Calculated properties

wurtzite AlN with Mg on 18.8% of the cation sites and compensating vacancies on 6.25% of the N sites, stress-free, one quasi-random Al39Mg9N45 cell, uniform polarization reversal through the layered hexagonal structure / r2SCAN / spontaneous polarization (half the charge switched along c) 111.4 μC/cm²
wurtzite ZnS alloyed with Mg at 33.3% of the cation sites, zero pressure, single Zn32Mg16S48 SQS realization, uniform (no nucleation or domain walls) switching through the layered hexagonal structure / r2SCAN / spontaneous polarization (half the charge switched along c) 60.6 μC/cm²
wurtzite GaN with Gd on 33.3% of the cation sites, (0001) film at -3% biaxial strain, one quasi-random Ga32Gd16N48 cell, uniform polarization reversal through the layered hexagonal structure / PBEsol / spontaneous polarization (half the charge switched along c) 122.2 μC/cm²
wurtzite AlN alloyed with Y at 8.33% of the cation sites, ε = 0% (biaxial), (0001) film, Al44Y4N48 SQS supercell, collective wurtzite-to-wurtzite inversion via the layered-hexagonal geometry / r2SCAN / spontaneous polarization (half the charge switched along c) 126.7 μC/cm²
w-Al0.75Sc0.25N with 6.25% O on the anion sublattice and 2.08% compensating vacancies on the cation sublattice, ε = +3% (biaxial), (0001) film, Al35Sc12N45O3 SQS supercell, collective wurtzite-to-wurtzite inversion via the layered-hexagonal geometry / PBEsol / spontaneous polarization (half the charge switched along c) 91.3 μC/cm²